r²SCAN gives In2Cu2Co2TiZr [P-4m2] (remark: without LO-TO splitting) a top optical phonon of 237 cm⁻¹.